Calculated properties

At the r2SCAN level, Cu2HgS4Si in No. 7 shows a mean electron mass of 0.19 electron masses.

At the MACE-MPA-0 (machine-learned potential) level, Cu6InRh3Sn2 in No. 12 shows a volume of 14.6 Å³ per atom.

At the PET-OMat-S (machine-learned potential) level, CuAu-ordered AlGaN2 in P-4m2 shows a mean lattice thermal conductivity at 300 K of 120.9 W/(m K), a lattice thermal conductivity across the c axis at 300 K of 131.3 W/(m K), a lattice thermal conductivity along the c axis at 300 K of 100.1 W/(m K) and a mean lattice thermal conductivity at 300 K with a single isotope of each element of 128.9 W/(m K).

According to r²SCAN+rVV10, MnPtTe4 in No. 10 (remark: not the ground state) has a volume of 25.8 Å³ per atom.

At the PBEsol level, H6IrMgNa in No. 216 shows an elastic constant C44 of 35.83 GPa, a Poisson's ratio (Hill average) of 0.239, a longitudinal speed of sound in a polycrystal of 4.476 km/s, a transverse speed of sound in a polycrystal of 2.621 km/s and an elastic Debye temperature of 420.8 K.

According to r2SCAN, Br6NaRh in No. 148 has a volume of 27.6 Å³ per atom.

At the PBEsol level, Pb3Se2Sn2Te3 in No. 160 shows a lowest optical phonon at the zone centre (negative if imaginary) of 34.16 cm⁻¹.

At the SevenNet-l3i5 (machine-learned potential) level, BaCu2Si in No. 59 shows a volume of 21.4 Å³ per atom.